r2SCAN meta-GGA gives YAlWS6 (space group P312) a volume of 21.4 Å³ per atom. DFT-LDA predicts that V2Sn (space group I4/mmm) has a volume of 15.0 Å³ per atom.